Calculated properties

According to r²SCAN, the Vac$_\text{O}$–H$_\text{i}$ complex in rutile TiO$_{2}$ in #136 (charge +1, C2v symmetry, local vibrational mode: the 2nd highest of 2) (remark: the perfect host has unstable modes in r2SCAN; the H fills the vacancy) has a kinetic energy distribution (KED) fraction for the H atom in the defect of 0.89 and a polar angle θ of the displacement relative to c (defect H) of 0 degrees.